{"compound": "Pt5In", "space_group": "P-62m", "system": "Co substituting for Pt (next to 3 In and 9 Pt), 6.67% Co", "method": "PBEsol+DMFT", "largest lasting moment of a d shell in the paramagnet [μB]": 1.808, "largest instantaneous moment of a d shell [μB]": 1.958}
{"compound": "VSnS2Se2", "space_group": "Pm", "method": "PBEsol+DMFT", "largest lasting moment of a d shell in the paramagnet [μB]": 0.912, "largest instantaneous moment of a d shell [μB]": 1.960}